DFT results

Task: estimate the HSE06 hybrid DFT result for Pd migration by the interstitial mechanism in monoclinic HfO2 (space group P21/c) (path: the lowest for long-range travel within one plane, charge +2) (remark: not checked against measurements).
Answer: migration barrier 3.73 eV, migration volume (positive if pressure raises the barrier) 11.2 Å³, slope of the migration barrier with tensile biaxial strain in the (001) plane 168 meV/% and slope of the migration barrier with tensile strain under uniaxial stress along [100] -22 meV/%

Q: What does optB86b-vdW on r²SCAN geometries give for Ni migration by the vacancy mechanism in TiSi2 (space group Fddd) (on Si's site, paired with a vacancy of Si, axes a < b < c) (remark: not checked against measurements; activation energies built on it missed their lab check)?
A: The migration barrier (along [1-10]) is 0.76 eV, the upper bound on the migration barrier (in all three dimensions) is 0.81 eV and the top of the highest hop in which the guest moves (above the lowest guest-vacancy pair) is 0.61 eV.

Q: What does r2SCAN meta-GGA give for an Al-site vacancy in Al2Cu (space group I4/mcm) (remark: this method missed its lab check on diffusion in compounds)?
A: The migration barrier (in the basal plane) is 0.57 eV, the activation energy of diffusion, formation plus migration (in the basal plane, stoichiometric crystal at 300 °C) is 1.79 eV, the migration barrier (along c) is 0.57 eV and the activation energy of diffusion, formation plus migration (along c, stoichiometric crystal at 300 °C) is 1.79 eV.

Q: What does RPBE give for diffusion of the Si vacancy along the coincidence interface of Pnma NiSi(010) with Ta-terminated WC-type TaN(0001) (matched at 5:19 surface cells, rotated by 7.4°, TaN strained by 3.5% and -3%) (remark: the same calculation in r2SCAN missed its lab check; an idealized interface)?
A: The migration barrier (along [100]) is 1.20 eV, the migration barrier (along [00-1]) is 1.20 eV, the migration barrier in the easiest direction minus the bulk's is 0.31 eV and the migration barrier in the easiest direction minus the bulk's, plus the segregation energy is -0.45 eV.